{"formula": "an adlayer of BH on Rh(211)", "case": "1.07 nm² cell", "xc": "optB88-vdW//rev-vdW-DF2", "remark": "lies above a mixture of thinner and denser layers in rev-vdW-DF2", "integral formation energy per adsorbate at 15.0 nm⁻², BH₃(g)/H₂(g) references [eV]": -1.72}